First-principles data

## SrPbSn₂ (R3̄m)
r²SCAN results
bulk elastic modulus: 36 GPa

## Tb₃Al (R3̄m)
r²SCAN results
bulk elastic modulus: 50 GPa